An O atom (bonded to 1 In and 3 Zn; 3.92 Å from the defect) at an O vacancy (charge +2; the missing O was bonded to 1 Ga and 2 Zn; nearest metals Zn at 2.2 Å, Ga at 2.3 Å, Zn at 2.5 Å, Zn at 3.1 Å and Ga at 3.7 Å) in low-density amorphous InGaZnO₄ (5.53 g/cm³) was studied in r2SCAN (remark: not checked against measurements; a learned potential made the glass; without the cell's charged background, about 0.2 eV higher per unit of positive charge; with the core hole its sign may differ), where its ΔEB(O 1s, initial state) with respect to the pristine-film O average equals -0.01 eV and its change in the atom's initial-state O 1s binding energy on introducing the defect equals -0.01 eV.

Within r2SCAN, an O atom (bonded to 3 In; 3.18 Å from the defect) at an O vacancy holding two H (charge +2; as one H on metal and a hydroxyl; the missing O was bonded to 4 In; nearest metals In at 2.0 Å, In at 2.1 Å, In at 2.7 Å, In at 2.8 Å and In at 3.8 Å) in In₂O₃ with an amorphous structure (remark: not checked against measurements; a learned potential made the glass; without the cell's charged background, about 0.2 eV higher per unit of positive charge; with the core hole its sign may differ) is found to have a ΔEB(O 1s, initial state) with respect to the pristine-film O average of 0.19 eV and a change in the atom's initial-state O 1s binding energy on introducing the defect of 0.06 eV.

Within r2SCAN, an O atom (bonded to 3 In and 1 Zn; 2.82 Å from the defect) at an O vacancy holding one H (charge +1; as H on metal; the missing O was bonded to 3 In and 1 Zn; nearest metals Zn at 1.9 Å, In at 2.2 Å, In at 2.6 Å, In at 2.7 Å and Zn at 2.7 Å) in amorphous In-Zn oxide (In:Zn = 1:1) (remark: not checked against measurements; a learned potential made the glass; without the cell's charged background, about 0.2 eV higher per unit of positive charge; with the core hole its sign may differ) is found to have a ΔEB(O 1s, initial state) with respect to the pristine-film O average of -0.11 eV and a change in the atom's initial-state O 1s binding energy on introducing the defect of 0.05 eV.

An O atom (bonded to 3 Ga; 3.18 Å from the defect) at interstitial H (charge -1; as H on metal; nearest metals Ga at 1.6 Å, Ga at 2.2 Å, Ga at 2.5 Å, Ga at 2.6 Å and Ga at 3.2 Å) in amorphous Ga2O3 was studied in r2SCAN (remark: not checked against measurements; a learned potential made the glass; usually not the lowest form at this charge; includes a lasting rearrangement of the glass; without the cell's charged background, about 0.2 eV higher per unit of positive charge; with the core hole its sign may differ), where its ΔEB(O 1s, initial state) with respect to the pristine-film O average equals 0.13 eV and its change in the atom's initial-state O 1s binding energy on introducing the defect equals -0.06 eV.

Within r2SCAN, an O atom (bonded to 3 In and 1 Zn; 3.61 Å from the defect) at interstitial H (charge -1; as H on metal; nearest metals Zn at 1.7 Å, Zn at 1.7 Å, Zn at 1.8 Å, In at 2.9 Å and Zn at 3.3 Å) in non-crystalline In–Ga–Zn oxide with [In]:[Ga]:[Zn] = 5:1:6 (remark: not checked against measurements; a learned potential made the glass; usually not the lowest form at this charge; includes a lasting rearrangement of the glass; without the cell's charged background, about 0.2 eV higher per unit of positive charge; with the core hole its sign may differ) is found to have a ΔEB(O 1s, initial state) with respect to the pristine-film O average of -0.02 eV and a change in the atom's initial-state O 1s binding energy on introducing the defect of -0.36 eV.